{"compound": "Sr3SiN3", "space_group": "R-3", "method": "r2SCAN", "remark": "doubtful: the gap is so narrow that the bands may be inverted", "hole effective mass (harmonic mean over directions) [m₀]": 0.579}
{"compound": "AgP2BiSe6", "space_group": "R-3", "method": "r2SCAN+rVV10", "hole effective mass (harmonic mean over directions) [m₀]": 1.490}
{"compound": "Na2LaSbTe2S2", "space_group": "P2/m", "method": "PBEsol", "remark": "doubtful", "hole effective mass (harmonic mean over directions) [m₀]": 0.457}
{"compound": "Ga2TeS", "space_group": "C2/m", "method": "LDA (VWN)", "hole effective mass (harmonic mean over directions) [m₀]": 0.273}
{"compound": "barium bismuth niobium oxide Ba2BiNbO6", "space_group": "C2/m", "method": "mBEEF", "remark": "doubtful", "hole effective mass (harmonic mean over directions) [m₀]": 0.374}
{"compound": "Bi3Sb5O14", "space_group": "P1", "method": "PBEsol+D3", "hole effective mass (harmonic mean over directions) [m₀]": 2.250}
{"compound": "zirconium titanium platinum silicide ZrTiPt2Si2", "space_group": "R3m", "method": "r2SCAN", "hole effective mass (harmonic mean over directions) [m₀]": 0.581}
{"compound": "HfSn2S3Se3", "space_group": "R3", "method": "LDA", "hole effective mass (harmonic mean over directions) [m₀]": 0.331}
{"compound": "KCaClBr2", "space_group": "Cmcm", "method": "PBEsol", "hole effective mass (harmonic mean over directions) [m₀]": 1.252, "Voigt–Reuss–Hill shear modulus [GPa]": 11.00, "Young's modulus E in the Hill approximation [GPa]": 28.24, "Voigt-Reuss-Hill Poisson ratio ν_VRH": 0.283, "vL (polycrystal) [km s⁻¹]": 3.445}
{"compound": "4H-AgI", "space_group": "P63mc", "system": "sheet, 1 layer", "method": "r2SCAN+D3(BJ)", "hole effective mass (harmonic mean over directions) [m₀]": 0.600}
{"compound": "Cd2Hg2SSe3", "space_group": "Amm2", "method": "HSE06", "hole effective mass (harmonic mean over directions) [m₀]": 0.179, "excess enthalpy over a mechanical mixture of Amm2 Cd4SSe3 and Amm2 Hg4SSe3 [meV/atom]": -0.105}
{"compound": "Sc3NO3", "space_group": "P21/m", "method": "LDA", "hole effective mass (harmonic mean over directions) [m₀]": 1.173}
{"compound": "thallium indium sulfide Tl5InS4", "space_group": "C2/m", "method": "r2SCAN+rVV10", "hole effective mass (harmonic mean over directions) [m₀]": 0.587}
{"compound": "LiLuSTe", "space_group": "P3m1", "method": "r2SCAN", "hole effective mass (harmonic mean over directions) [m₀]": 0.365}
{"compound": "Hf2S3Se", "space_group": "Pm", "system": "2D sheet, 1-layer", "method": "LDA", "hole effective mass (harmonic mean over directions) [m₀]": 0.210}
{"compound": "CsKLi2Cd2O4", "space_group": "Cm", "method": "BLYP", "remark": "doubtful", "hole effective mass (harmonic mean over directions) [m₀]": 2.628}